Relaxed structures from a DFT study of Hf on Mg's site in Mg3CdTe4 (P-43m)

They can include metastable forms and reference structures, such as a clean host or a free molecule. Learned potentials proposed many of the starting structures, and made any amorphous part.

A periodic cell (Cd12HfMg35Te48, charge +1, atomic moments summing to 0.6 μB), relaxed in r2SCAN+rVV10:
96
Lattice="6.4584 12.9167 6.4584 6.4584 6.4584 -12.9167 -6.4584 12.9167 -6.4584" pbc="T T T"
Te 1.586 20.988 -17.761
Te 1.635 17.726 -14.562
Te 4.813 27.466 -14.539
Mg 3.241 16.149 -12.912
Cd 6.458 19.38 -12.914
Mg 3.257 22.578 -12.886
Cd 0.062 19.309 -12.844
Te 4.876 11.301 -11.303
Te 1.641 14.544 -11.29
Te 8.098 14.572 -11.269
Te -1.641 17.723 -11.267
Te 4.82 17.748 -11.282
Te 1.641 21.02 -11.26
Te 4.822 24.209 -11.283
Hf 6.46 9.687 -9.687
Mg 3.211 12.942 -9.661
Mg 0.008 16.136 -9.674
Mg 6.46 16.174 -9.684
Mg 3.241 19.373 -9.668
Mg 0.005 22.607 -9.658
Mg 6.456 22.601 -9.685
Mg 3.23 25.829 -9.672
Mg 6.46 29.036 -9.688
Te 4.874 8.072 -8.069
Te 1.644 11.271 -8.105
Te 8.047 11.304 -8.072
Te -1.641 14.532 -8.092
Te 4.819 14.572 -8.1
Te 1.629 17.743 -8.088
Te 8.095 17.75 -8.085
Te 4.827 21.017 -8.083
Te 1.639 24.202 -8.081
Te 8.096 24.207 -8.092
Te 4.822 27.467 -8.09
Cd 0.018 12.92 -6.459
Mg -3.203 16.167 -6.485
Mg 9.677 16.15 -6.458
Cd -0.001 19.38 -6.455
Cd 6.46 19.38 -6.455
Mg 3.226 22.601 -6.451
Mg 9.663 22.579 -6.486
Cd 6.449 25.831 -6.459
Mg 3.229 29.049 -6.455
Mg 3.209 9.715 -6.429
Cd 6.4 12.988 -6.388
Mg 3.226 16.163 -6.446
Te 1.641 8.084 -4.829
Te -1.637 11.286 -4.844
Te 4.825 11.274 -4.804
Te 1.642 14.553 -4.824
Te 8.105 14.563 -4.802
Te -1.639 17.728 -4.816
Te 11.283 17.726 -4.811
Te 4.831 17.751 -4.821
Te 1.633 21.004 -4.82
Te 8.102 21.021 -4.811
Te 4.827 24.195 -4.826
Mg 9.664 19.35 -3.252
Mg -3.202 19.4 -3.256
Mg 3.239 6.461 -3.224
Mg 0.01 9.702 -3.24
Mg -3.202 12.889 -3.207
Mg 3.225 12.927 -3.217
Mg 0.014 16.147 -3.229
Mg 6.455 16.159 -3.22
Mg 3.228 19.374 -3.228
Mg -0.011 22.592 -3.242
Mg 6.447 22.603 -3.23
Mg 3.227 25.823 -3.244
Te 1.633 4.809 -1.65
Te -1.643 8.107 -1.659
Te 1.641 24.178 -1.65
Te 4.82 8.093 -1.629
Te 1.632 11.286 -1.632
Te -1.641 14.562 -1.648
Te 4.828 14.557 -1.636
Te 1.635 17.741 -1.635
Te 8.104 17.746 -1.622
Te 4.824 21.009 -1.641
Cd 0.063 6.531 -0.069
Mg 3.239 9.702 -0.002
Cd 6.457 12.919 -0.002
Mg 3.228 16.146 -0.005
Cd 0.01 19.374 -0.002
Cd 6.448 19.376 -0.004
Mg 3.23 22.589 -0.007
Te 4.827 11.289 1.637
Te 8.095 14.545 1.632
Te 1.631 14.561 1.631
Te 4.821 17.742 1.625
Te 1.639 21.007 1.632
Mg 3.215 12.914 3.215
Mg 6.455 16.143 3.2
Mg 3.229 19.37 3.215
Te 4.816 14.561 4.803
Cd 6.398 12.849 6.385

A periodic cell (Cd12HfMg35Te48, charge -1, atomic moments summing to 0.6 μB), relaxed in r2SCAN+rVV10:
96
Lattice="6.4584 12.9167 6.4584 6.4584 6.4584 -12.9167 -6.4584 12.9167 -6.4584" pbc="T T T"
Te 1.518 21.143 -17.574
Mg 3.234 12.944 -16.109
Mg -0.012 16.165 -16.117
Mg 3.195 19.431 -16.116
Te 4.825 14.601 -14.535
Te 1.639 17.75 -14.527
Te 1.965 24.25 -14.529
Mg 3.236 9.675 -12.9
Cd -0.024 12.971 -12.904
Mg 3.219 16.162 -12.866
Cd 0.035 19.37 -12.861
Cd 6.478 19.376 -12.867
Cd 6.44 25.863 -12.884
Cd 6.467 6.519 -12.82
Mg 3.362 22.59 -12.832
Te 4.79 11.355 -11.304
Te 8.098 14.577 -11.257
Te -1.66 17.77 -11.262
Te 4.827 17.758 -11.252
Te 1.642 21.055 -11.261
Te 1.604 14.582 -11.244
Te 8.117 21.029 -11.24
Te 4.861 24.246 -11.19
Te 8.101 27.495 -11.246
Mg 3.124 25.949 -9.769
Mg 0.008 9.718 -9.65
Mg -3.208 12.962 -9.664
Mg -0.019 16.186 -9.652
Mg 3.235 19.403 -9.674
Mg 9.713 19.379 -9.655
Mg 3.26 12.988 -9.604
Mg 6.46 16.167 -9.636
Mg 6.499 22.631 -9.631
Hf 6.358 9.983 -9.352
Te 4.777 7.972 -8.104
Te 1.618 11.319 -8.052
Te 1.634 17.786 -8.084
Te 8.121 17.757 -8.058
Te 4.832 21.033 -8.07
Te 1.673 24.24 -8.07
Te 4.79 27.484 -8.101
Te -1.66 14.606 -8.036
Te 4.802 14.68 -8.036
Te 8.111 24.234 -8.035
Cd 5.43 11.884 -7.442
Mg 3.22 3.255 -6.459
Mg 3.35 9.772 -6.461
Cd 0.023 19.43 -6.461
Cd 0.008 6.485 -6.446
Mg -3.226 9.722 -6.418
Cd -0.004 12.957 -6.425
Mg 9.589 16.053 -6.37
Mg -3.279 16.16 -6.372
Mg 3.218 16.208 -6.415
Cd 6.449 19.367 -6.44
Mg 3.245 22.635 -6.435
Te 7.919 14.388 -4.997
Te 1.651 8.145 -4.852
Te -1.575 17.753 -4.851
Te -1.652 11.334 -4.782
Te 1.63 14.59 -4.789
Te 11.277 17.707 -4.846
Te 4.834 17.765 -4.765
Te 8.088 21.021 -4.797
Te 1.65 21.05 -4.79
Te 4.833 24.227 -4.795
Te 4.79 11.322 -4.657
Mg 6.534 16.045 -3.322
Mg 9.64 19.279 -3.265
Mg -3.089 19.457 -3.286
Mg 0.012 3.254 -3.212
Mg 3.21 6.515 -3.221
Mg 0.018 9.719 -3.231
Mg 6.469 9.739 -3.185
Mg 3.206 12.963 -3.161
Mg 0.004 16.176 -3.192
Mg 3.231 19.396 -3.195
Mg 0.049 22.673 -3.179
Te 1.651 4.842 -1.616
Te 4.824 8.12 -1.617
Te 1.628 11.293 -1.592
Te -1.59 14.536 -1.608
Te 4.832 14.607 -1.609
Te 8.039 17.713 -1.634
Te 1.633 17.771 -1.592
Te 4.813 21.046 -1.605
Te -1.595 21.083 -1.606
Te 1.66 24.281 -1.57
Cd 0.024 6.502 -0.02
Mg 3.238 9.709 0.027
Cd 6.456 12.939 -0.01
Mg 3.24 16.174 0.034
Te 8.097 14.573 1.65
Te 4.848 11.3 1.656
Te 4.831 17.776 1.668
Te 4.851 14.568 4.849

A periodic cell (Cd6HfMg17Te24, charge +2), relaxed in HSE06 with forces of up to 0.14 eV/Å left:
48
Lattice="6.4584 -6.4584 6.4584 6.4584 -6.4584 -6.4584 6.4584 12.9167 0" pbc="T T T"
Te 8.045 -4.803 -4.814
Te 11.319 -1.639 -4.82
Te 8.095 1.664 -4.8
Te 11.291 4.818 -4.796
Mg 9.76 0.049 -3.302
Mg 9.639 6.444 -3.297
Mg 9.734 -6.49 -3.179
Hf 6.463 -3.211 -3.234
Mg 12.931 3.196 -3.236
Te 4.887 -4.795 -1.654
Te 11.307 -4.817 -1.653
Te 8.056 -1.637 -1.658
Te 8.114 -8.106 -1.644
Te 14.579 -1.623 -1.634
Te 11.295 1.624 -1.637
Te 4.824 1.671 -1.641
Te 8.104 4.856 -1.641
Cd 13.047 -6.367 -0.079
Mg 9.758 -3.265 0.023
Mg 3.178 -3.17 0.023
Mg 16.153 -3.218 0.001
Cd 12.944 -0.001 -0.022
Mg 9.696 3.239 -0.045
Mg 16.119 3.166 -0.028
Mg 3.275 3.314 -0.027
Cd 6.455 6.476 -0.024
Cd 6.552 -6.549 0.074
Cd 6.385 0.104 0.071
Te 11.342 -8.089 1.644
Te 8.114 -4.813 1.62
Te 4.821 -1.625 1.623
Te 11.288 -1.612 1.605
Te 8.13 1.638 1.611
Te 14.532 1.664 1.639
Te 11.26 4.843 1.612
Te 8.103 8.096 1.604
Mg 6.468 -3.22 3.212
Mg 12.919 -3.171 3.221
Mg 9.715 0.012 3.216
Mg 6.519 3.24 3.221
Mg 12.869 3.239 3.22
Mg 9.676 6.473 3.215
Mg 9.658 -6.402 3.284
Te 8.084 -8.08 4.803
Te 4.831 -4.803 4.797
Te 8.104 -1.636 4.795
Te 11.272 1.644 4.829
Cd 12.799 6.378 6.377

A periodic cell (Cd6HfMg17Te24, charge +1, net moment 1 μB), relaxed in HSE06:
48
Lattice="6.4584 -6.4584 6.4584 6.4584 -6.4584 -6.4584 6.4584 12.9167 0" pbc="T T T"
Te 8.068 -4.85 -4.867
Te 11.299 -1.629 -4.826
Te 8.094 1.657 -4.812
Te 11.294 4.826 -4.809
Mg 9.728 0.034 -3.274
Mg 9.669 6.457 -3.268
Mg 9.714 -6.473 -3.203
Hf 6.472 -3.214 -3.236
Mg 12.93 3.214 -3.235
Te 11.292 -4.798 -1.668
Te 8.109 -8.099 -1.64
Te 4.87 -4.841 -1.607
Te 8.076 -1.588 -1.608
Te 14.581 -1.623 -1.636
Te 11.292 1.629 -1.637
Te 4.821 1.662 -1.638
Te 8.108 4.848 -1.643
Cd 12.984 -6.388 -0.067
Mg 3.202 -3.192 0.008
Mg 9.735 -3.242 0.011
Mg 16.155 -3.219 0.008
Cd 12.942 0.002 -0.018
Mg 9.696 3.238 -0.029
Mg 16.138 3.198 -0.021
Mg 3.252 3.285 -0.021
Cd 6.46 6.471 -0.019
Cd 6.421 0.075 0.052
Cd 12.971 6.4 0.051
Te 11.323 -8.045 1.593
Te 8.116 -4.813 1.624
Te 4.819 -1.625 1.628
Te 11.292 -1.612 1.615
Te 8.118 1.657 1.628
Te 14.55 1.652 1.633
Te 11.27 4.825 1.626
Te 8.101 8.097 1.611
Mg 6.469 -3.22 3.213
Mg 12.918 -3.192 3.225
Mg 9.704 0.015 3.214
Mg 12.889 3.226 3.219
Mg 6.497 3.254 3.221
Mg 9.688 6.472 3.213
Mg 9.675 -6.422 3.257
Te 4.832 -4.81 4.799
Te 8.103 -1.625 4.797
Te 11.274 1.64 4.828
Te 14.555 4.818 4.791
Cd 12.862 6.404 6.392

A periodic cell (Cd6HfMg17Te24), relaxed in HSE06 with forces of up to 0.13 eV/Å left:
48
Lattice="6.4584 -6.4584 6.4584 6.4584 -6.4584 -6.4584 6.4584 12.9167 0" pbc="T T T"
Te 8.117 -4.899 -4.829
Te 11.299 -1.617 -4.828
Te 11.233 4.856 -4.812
Hf 6.687 -2.906 -3.516
Mg 9.587 0.01 -3.326
Mg 12.883 3.213 -3.279
Mg 12.829 -3.281 -3.166
Mg 9.684 6.553 -3.246
Mg 9.8 -6.422 -3.087
Te 4.969 -4.653 -1.806
Te 14.544 -1.602 -1.708
Te 11.25 1.609 -1.693
Te 14.506 4.833 -1.692
Te 8.097 4.893 -1.667
Te 4.82 1.678 -1.628
Te 11.463 -4.979 -1.507
Te 8.098 -1.622 -1.504
Cd 6.457 -6.409 -0.074
Mg 3.252 -3.191 -0.091
Mg 16.13 -3.177 -0.057
Cd 12.883 -0.025 -0.064
Mg 16.015 3.176 -0.059
Mg 9.686 3.254 -0.081
Mg 9.836 -3.382 -0.037
Cd 19.257 -0.025 -0.035
Mg 3.192 3.322 -0.027
Cd 6.447 6.481 -0.014
Cd 6.382 0.104 0.1
Cd 13.948 -7.413 0.963
Te 8.059 -4.792 1.594
Te 14.54 -4.69 1.595
Te 4.771 -1.615 1.622
Te 11.262 -1.625 1.593
Te 14.47 1.624 1.612
Te 8.097 1.719 1.614
Te 11.265 4.882 1.552
Te 8.112 8.148 1.56
Te 11.007 -8.133 1.699
Mg 6.451 -3.183 3.199
Mg 12.907 -3.174 3.214
Mg 9.702 0.056 3.17
Mg 12.87 3.279 3.174
Mg 9.668 6.495 3.168
Mg 9.582 -6.352 3.3
Te 8.117 -1.594 4.706
Te 4.802 -4.784 4.792
Te 11.284 1.673 4.801
Te 14.487 4.854 4.822

A periodic cell (Cd6HfMg17Te24, charge -1, net moment 1 μB), relaxed in HSE06 with forces of up to 0.16 eV/Å left:
48
Lattice="6.4584 -6.4584 6.4584 6.4584 -6.4584 -6.4584 6.4584 12.9167 0" pbc="T T T"
Te 8.166 -4.855 -4.827
Te 11.255 4.887 -4.827
Hf 6.618 -2.894 -3.483
Mg 9.491 -0.071 -3.356
Mg 12.851 3.216 -3.269
Mg 12.814 -3.283 -3.171
Mg 9.696 6.557 -3.24
Mg 9.77 -6.398 -3.116
Te 4.925 -4.655 -1.783
Te 14.54 -1.597 -1.719
Te 11.209 1.583 -1.728
Te 14.492 4.829 -1.703
Te 8.111 4.9 -1.654
Te 4.842 1.664 -1.644
Te 11.446 -4.974 -1.51
Te 8.148 -1.652 -1.461
Cd 6.443 -6.397 -0.096
Mg 3.259 -3.191 -0.068
Mg 16.147 -3.145 -0.058
Cd 12.854 -0.023 -0.083
Mg 9.69 3.234 -0.08
Mg 16.009 3.177 -0.059
Cd 12.892 -12.883 0.018
Mg 9.821 -3.384 -0.007
Mg 3.191 3.308 -0.028
Cd 6.457 6.494 -0.009
Cd 6.426 0.057 0.054
Cd 13.938 -7.43 1.009
Te 10.981 -8.093 1.616
Te 8.04 -4.814 1.612
Te 14.566 -4.638 1.582
Te 4.78 -1.604 1.629
Te 11.281 -1.631 1.614
Te 14.458 1.607 1.603
Te 8.088 1.717 1.616
Te 4.856 4.845 1.616
Te 11.268 4.873 1.55
Te 8.105 8.158 1.585
Mg 6.448 -3.179 3.203
Mg 12.935 -3.179 3.222
Mg 9.694 0.045 3.164
Mg 12.885 3.28 3.175
Mg 9.681 6.497 3.173
Mg 9.603 -6.382 3.28
Te 8.123 -1.599 4.697
Te 4.813 -4.798 4.807
Te 11.284 1.678 4.795
Te 14.493 4.848 4.83

A periodic cell (Cd6HfMg17Te24, charge -2, net moment 2 μB), relaxed in HSE06:
48
Lattice="6.4584 -6.4584 6.4584 6.4584 -6.4584 -6.4584 6.4584 12.9167 0" pbc="T T T"
Cd 6.506 -6.401 -6.409
Te 8.19 -4.859 -4.792
Te 11.262 4.89 -4.841
Hf 6.605 -2.905 -3.468
Mg 9.432 -0.147 -3.401
Mg 12.832 3.217 -3.265
Mg 9.699 6.552 -3.253
Mg 12.815 -3.275 -3.165
Mg 6.456 3.255 -3.221
Mg 9.778 -6.4 -3.113
Te 4.905 -4.655 -1.79
Te 11.179 1.567 -1.756
Te 14.544 -1.585 -1.716
Te 14.48 4.82 -1.704
Te 8.112 4.897 -1.662
Te 11.281 -11.256 -1.628
Te 4.821 1.668 -1.604
Te 11.454 -4.962 -1.506
Te 8.158 -1.643 -1.451
Cd 6.439 -6.381 -0.107
Mg 3.261 -3.183 -0.073
Cd 12.83 -0.019 -0.095
Mg 9.695 3.232 -0.083
Mg 9.805 -3.365 -0.024
Mg 16.136 -3.141 -0.042
Cd 6.469 0.032 0.047
Mg 16.026 3.207 -0.039
Mg 3.155 3.33 0.026
Cd 6.476 6.503 -0.014
Cd 13.926 -7.481 1
Te 10.975 -8.035 1.569
Te 8.04 -4.815 1.612
Te 14.551 -4.628 1.584
Te 4.778 -1.609 1.633
Te 11.287 -1.635 1.618
Te 14.452 1.598 1.587
Te 8.094 1.742 1.63
Te 4.896 4.854 1.61
Te 11.271 4.875 1.555
Te 8.111 8.166 1.595
Mg 6.439 -3.19 3.194
Mg 9.692 0.045 3.151
Mg 12.892 3.27 3.171
Mg 9.698 6.512 3.189
Mg 9.625 -6.396 3.272
Te 8.13 -1.611 4.662
Te 11.279 1.68 4.797
Te 14.491 4.834 4.815

A periodic cell (Cd6HfMg17Te24, charge -4, net moment 2 μB), relaxed in HSE06 with forces of up to 0.11 eV/Å left:
48
Lattice="6.4584 -6.4584 6.4584 6.4584 -6.4584 -6.4584 6.4584 12.9167 0" pbc="T T T"
Te 11.316 4.836 -4.934
Te 11.353 -1.586 -4.786
Te 8.167 -4.919 -4.729
Hf 6.624 -2.833 -3.538
Mg 9.499 -0.067 -3.337
Mg 12.877 -3.263 -3.18
Mg 12.902 3.288 -3.209
Mg 9.823 -6.414 -3.051
Mg 9.896 6.358 -3.026
Te 4.922 -4.417 -1.891
Te 8.208 -8.17 -1.655
Te 14.536 -1.554 -1.68
Te 11.255 1.573 -1.719
Te 7.934 4.839 -1.683
Te 11.352 -11.18 -1.593
Te 1.669 -1.63 -1.625
Te 11.441 -4.853 -1.498
Te 8.141 -1.581 -1.482
Te 4.674 1.721 -1.532
Cd 11.857 5.517 -1.1
Mg 9.874 3.492 -0.165
Mg 16.14 -3.151 -0.077
Mg 9.652 -3.398 0.022
Mg 3.353 -3.153 -0.033
Cd 0.079 0.043 -0.014
Cd 12.887 0.031 -0.01
Cd 6.469 0.123 0.026
Mg 16.101 3.186 0.094
Cd 6.501 6.493 0.054
Mg 2.997 3.435 0.166
Cd 13.96 -7.365 0.978
Te 11.034 -7.884 1.543
Te 7.898 -4.945 1.474
Te 8.165 1.851 1.54
Te 11.224 -1.621 1.567
Te 8.18 8.153 1.617
Te 14.559 -4.565 1.661
Te 4.853 -1.556 1.666
Te 14.586 1.498 1.722
Te 11.352 4.813 1.836
Mg 6.561 -3.235 3.108
Mg 9.671 0.095 3.092
Mg 9.536 -6.29 3.206
Mg 12.737 -3.222 3.247
Mg 12.98 3.174 3.289
Mg 9.779 6.522 3.276
Te 8.122 -1.548 4.62
Te 11.273 1.605 4.843

A periodic cell (Cd6HfMg17Te24, charge -3, net moment 1 μB), relaxed in HSE06 with forces of up to 0.13 eV/Å left:
48
Lattice="6.4584 -6.4584 6.4584 6.4584 -6.4584 -6.4584 6.4584 12.9167 0" pbc="T T T"
Te 11.311 4.838 -4.922
Te 8.155 -4.901 -4.773
Te 11.319 -1.591 -4.784
Hf 6.62 -2.847 -3.52
Mg 9.557 0.001 -3.294
Mg 12.872 -3.266 -3.182
Mg 12.919 3.289 -3.218
Mg 9.823 -6.404 -3.05
Mg 9.903 6.363 -3.008
Te 4.913 -4.368 -1.888
Te 8.211 -8.154 -1.666
Te 14.526 -1.562 -1.679
Te 11.282 1.602 -1.679
Te 7.945 4.836 -1.665
Te 11.333 -11.18 -1.615
Te 1.662 -1.605 -1.617
Te 4.707 1.697 -1.577
Te 11.439 -4.858 -1.496
Te 8.148 -1.583 -1.489
Cd 11.862 5.539 -1.091
Mg 16.147 -3.154 -0.09
Mg 9.845 3.47 -0.128
Mg 9.667 -3.418 0.046
Mg 3.328 -3.133 -0.013
Cd 12.908 0.032 0.012
Cd 6.44 0.132 0.031
Cd 6.483 6.49 0.048
Mg 16.073 3.17 0.066
Mg 3.062 3.403 0.087
Cd 13.98 -7.359 0.995
Te 7.889 -4.951 1.468
Te 8.149 1.811 1.538
Te 11.048 -7.927 1.555
Te 11.225 -1.621 1.564
Te 8.168 8.146 1.61
Te 14.576 -4.585 1.656
Te 4.859 -1.543 1.668
Te 14.603 1.504 1.741
Te 11.346 4.81 1.822
Mg 6.567 -3.236 3.115
Mg 9.676 0.082 3.111
Mg 9.52 -6.29 3.193
Mg 12.768 -3.206 3.234
Mg 12.977 3.182 3.284
Mg 9.758 6.508 3.26
Te 8.114 -1.549 4.652
Te 11.276 1.607 4.835
Cd 6.467 -6.433 6.412

A periodic cell (Cd6HfMg17Te24, net moment 2 μB), relaxed in HSE06:
48
Lattice="6.4584 -6.4584 6.4584 6.4584 -6.4584 -6.4584 6.4584 12.9167 0" pbc="T T T"
Te 8.119 -4.846 -4.852
Te 11.285 -1.629 -4.833
Te 8.093 1.628 -4.831
Te 11.287 4.822 -4.83
Mg 9.701 -6.474 -3.225
Hf 6.465 -3.232 -3.235
Mg 12.915 -3.216 -3.231
Mg 9.702 0.012 -3.24
Mg 6.465 3.22 -3.231
Mg 12.914 3.229 -3.231
Mg 9.681 6.443 -3.241
Te 11.275 -4.809 -1.646
Te 8.119 -1.621 -1.618
Te 14.557 -1.637 -1.633
Te 4.835 1.625 -1.641
Te 11.288 1.636 -1.633
Te 8.096 4.813 -1.637
Te 14.544 4.825 -1.641
Te 11.265 8.076 -1.62
Cd 12.914 -6.446 -0.025
Mg 9.699 -3.237 0.023
Mg 16.149 -3.234 0.002
Cd 6.469 0.009 0.012
Cd 12.917 -0.01 -0.007
Mg 3.248 3.234 -0.021
Mg 9.689 3.224 0.001
Mg 16.134 3.221 -0.018
Cd 12.908 6.437 0.011
Cd 6.47 6.456 -0.008
Mg 9.68 9.688 0.019
Te 11.263 -8.075 1.609
Te 8.082 -4.827 1.633
Te 4.835 -1.639 1.634
Te 11.291 -1.635 1.645
Te 8.095 1.645 1.648
Te 14.554 1.624 1.625
Te 11.28 4.807 1.648
Te 8.089 8.086 1.643
Mg 9.675 -6.449 3.232
Mg 6.459 -3.233 3.23
Mg 9.688 -0.002 3.23
Mg 12.919 3.208 3.225
Mg 9.692 6.457 3.232
Te 4.829 -4.827 4.824
Te 8.093 -1.636 4.819
Te 11.284 1.627 4.827
Te 14.56 4.8 4.809
Cd 12.926 6.436 6.434

A periodic cell (Cd6HfMg17Te24, charge +2), relaxed in DD-RSH-CAM:
48
Lattice="6.4584 -6.4584 6.4584 6.4584 -6.4584 -6.4584 6.4584 12.9167 0" pbc="T T T"
Te 8.053 -4.811 -4.822
Te 11.315 -1.646 -4.814
Te 8.103 1.667 -4.794
Te 11.285 4.814 -4.785
Mg 9.764 0.051 -3.302
Mg 9.636 6.447 -3.296
Mg 9.735 -6.491 -3.183
Hf 6.471 -3.215 -3.233
Mg 12.933 3.195 -3.236
Te 11.302 -4.816 -1.662
Te 8.07 -1.626 -1.652
Te 8.117 -8.106 -1.649
Te 4.878 -4.806 -1.645
Te 14.59 -1.627 -1.641
Te 11.292 1.63 -1.64
Te 4.818 1.676 -1.648
Te 8.111 4.855 -1.646
Cd 13.049 -6.366 -0.082
Mg 9.761 -3.264 0.022
Mg 3.176 -3.172 0.023
Mg 16.154 -3.217 0.003
Cd 12.946 -0.003 -0.024
Mg 9.694 3.238 -0.047
Mg 16.114 3.166 -0.029
Mg 3.275 3.312 -0.026
Cd 6.454 6.474 -0.026
Cd 6.552 -6.553 0.08
Cd 6.385 0.106 0.071
Te 11.33 -8.08 1.636
Te 8.119 -4.805 1.623
Te 4.819 -1.632 1.624
Te 11.282 -1.612 1.612
Te 8.14 1.64 1.617
Te 14.53 1.671 1.645
Te 11.247 4.837 1.618
Te 8.105 8.098 1.605
Mg 6.468 -3.221 3.213
Mg 12.919 -3.169 3.222
Mg 9.715 0.013 3.218
Mg 6.522 3.237 3.221
Mg 12.864 3.243 3.221
Mg 9.675 6.476 3.213
Mg 9.654 -6.399 3.285
Te 8.088 -8.084 4.799
Te 4.825 -4.801 4.793
Te 8.111 -1.642 4.79
Te 11.267 1.649 4.824
Cd 12.797 6.375 6.377

A periodic cell (Cd6HfMg17Te24, charge +1, net moment 1 μB), relaxed in DD-RSH-CAM:
48
Lattice="6.4584 -6.4584 6.4584 6.4584 -6.4584 -6.4584 6.4584 12.9167 0" pbc="T T T"
Te 8.071 -4.845 -4.86
Te 11.293 -1.632 -4.822
Te 8.1 1.66 -4.808
Te 11.291 4.821 -4.803
Mg 9.728 0.035 -3.271
Mg 9.669 6.458 -3.27
Mg 9.714 -6.473 -3.204
Hf 6.47 -3.215 -3.235
Mg 12.931 3.215 -3.234
Te 11.287 -4.795 -1.674
Te 8.115 -8.1 -1.643
Te 4.865 -4.839 -1.611
Te 8.079 -1.595 -1.612
Te 14.586 -1.626 -1.642
Te 11.289 1.635 -1.642
Te 4.816 1.665 -1.644
Te 8.113 4.845 -1.649
Cd 12.985 -6.387 -0.068
Mg 3.202 -3.192 0.008
Mg 9.734 -3.244 0.011
Mg 16.155 -3.218 0.008
Cd 12.942 0.001 -0.02
Mg 9.696 3.239 -0.029
Mg 16.138 3.198 -0.021
Mg 3.252 3.284 -0.021
Cd 6.46 6.47 -0.02
Cd 6.421 0.076 0.05
Cd 12.971 6.4 0.052
Te 11.32 -8.049 1.596
Te 8.119 -4.808 1.63
Te 4.817 -1.63 1.631
Te 11.285 -1.615 1.62
Te 8.124 1.66 1.633
Te 14.553 1.657 1.636
Te 11.267 4.82 1.633
Te 8.104 8.101 1.614
Mg 6.467 -3.221 3.213
Mg 12.918 -3.192 3.225
Mg 9.704 0.015 3.216
Mg 12.89 3.227 3.219
Mg 6.497 3.254 3.22
Mg 9.688 6.473 3.212
Mg 9.675 -6.423 3.256
Te 8.101 -8.101 4.788
Te 4.826 -4.808 4.796
Te 8.106 -1.631 4.792
Te 11.272 1.647 4.824
Cd 12.862 6.404 6.392

A periodic cell (Cd6HfMg17Te24), relaxed in DD-RSH-CAM with forces of up to 0.11 eV/Å left:
48
Lattice="6.4584 -6.4584 6.4584 6.4584 -6.4584 -6.4584 6.4584 12.9167 0" pbc="T T T"
Te 8.13 -4.901 -4.831
Te 11.292 -1.622 -4.824
Te 11.229 4.851 -4.81
Hf 6.684 -2.914 -3.506
Mg 9.591 0.015 -3.324
Mg 12.883 3.214 -3.28
Mg 12.832 -3.28 -3.167
Mg 9.678 6.547 -3.249
Mg 9.802 -6.428 -3.086
Te 4.95 -4.661 -1.8
Te 14.548 -1.606 -1.711
Te 11.248 1.616 -1.694
Te 14.51 4.827 -1.695
Te 8.099 4.887 -1.669
Te 4.819 1.68 -1.633
Te 11.459 -4.973 -1.512
Te 8.113 -1.62 -1.502
Cd 6.458 -6.412 -0.07
Mg 3.247 -3.188 -0.086
Mg 16.13 -3.177 -0.058
Cd 12.883 -0.025 -0.063
Mg 16.016 3.177 -0.06
Mg 9.686 3.255 -0.079
Mg 9.838 -3.382 -0.029
Cd 19.258 -0.027 -0.036
Mg 3.194 3.32 -0.031
Cd 6.446 6.481 -0.014
Cd 6.384 0.105 0.101
Cd 13.934 -7.393 0.943
Te 8.062 -4.789 1.599
Te 14.549 -4.681 1.603
Te 4.769 -1.62 1.625
Te 11.26 -1.627 1.598
Te 14.474 1.629 1.615
Te 8.101 1.724 1.617
Te 11.261 4.877 1.558
Te 8.114 8.15 1.565
Te 11.004 -8.13 1.695
Mg 6.449 -3.184 3.199
Mg 12.906 -3.173 3.214
Mg 9.703 0.058 3.169
Mg 12.87 3.278 3.174
Mg 9.667 6.493 3.168
Mg 9.583 -6.352 3.298
Te 8.125 -1.601 4.696
Te 4.796 -4.782 4.788
Te 11.28 1.677 4.797
Te 14.492 4.85 4.816

A periodic cell (Cd6HfMg17Te24, charge -1, net moment 1 μB), relaxed in DD-RSH-CAM with forces of up to 0.11 eV/Å left:
48
Lattice="6.4584 -6.4584 6.4584 6.4584 -6.4584 -6.4584 6.4584 12.9167 0" pbc="T T T"
Te 8.179 -4.859 -4.828
Te 11.252 4.883 -4.825
Hf 6.614 -2.9 -3.475
Mg 9.493 -0.069 -3.354
Mg 12.851 3.216 -3.269
Mg 12.817 -3.283 -3.172
Mg 9.691 6.552 -3.243
Mg 9.773 -6.403 -3.115
Te 4.907 -4.663 -1.776
Te 14.543 -1.6 -1.721
Te 11.207 1.59 -1.729
Te 14.495 4.823 -1.707
Te 8.112 4.895 -1.656
Te 4.84 1.666 -1.648
Te 11.442 -4.968 -1.514
Te 8.164 -1.65 -1.456
Cd 6.445 -6.401 -0.092
Mg 3.254 -3.189 -0.064
Mg 16.148 -3.144 -0.059
Cd 12.854 -0.023 -0.082
Mg 9.689 3.235 -0.078
Mg 16.008 3.178 -0.061
Cd 12.893 -12.884 0.017
Mg 9.824 -3.384 0
Mg 3.194 3.307 -0.029
Cd 6.456 6.493 -0.01
Cd 6.429 0.058 0.055
Cd 13.924 -7.41 0.989
Te 10.974 -8.089 1.612
Te 8.044 -4.81 1.617
Te 14.574 -4.629 1.59
Te 4.778 -1.609 1.632
Te 11.279 -1.633 1.619
Te 14.461 1.612 1.605
Te 8.093 1.722 1.619
Te 4.852 4.84 1.619
Te 11.264 4.868 1.555
Te 8.108 8.16 1.59
Mg 6.447 -3.181 3.203
Mg 12.933 -3.178 3.222
Mg 9.695 0.047 3.163
Mg 12.885 3.279 3.176
Mg 9.68 6.496 3.173
Mg 9.603 -6.381 3.278
Te 8.131 -1.606 4.687
Te 4.807 -4.795 4.803
Te 11.28 1.682 4.791
Te 14.497 4.844 4.824
